{"compound": "TaRu3Ga2", "space_group": "P4/mmm, tetragonal", "method": "hybrid DFT (HSE06)", "remark": "without LO-TO splitting", "highest optical phonon frequency at Γ [cm⁻¹]": 260}
{"compound": "Pd2NiRu5", "space_group": "I4/mmm, tetragonal", "method": "PET-OMat-S (machine-learned potential)", "volume [Å^3/atom]": 13.8}
{"compound": "Pt5Se6Te4", "space_group": "P3m1", "system": "at 2 GPa", "method": "DFT (r2SCAN)", "density of states N(E) averaged over approximately EF ± 0.4 eV [states/eV per atom]": 0.299}
{"compound": "Ba2TeO", "space_group": "P4/mmm", "method": "SCAN", "theoretical band-gap energy [eV]": 1.38, "observed": "Ba2TeO (P4/nmm): optical gap = 3.0 eV (approximate value)"}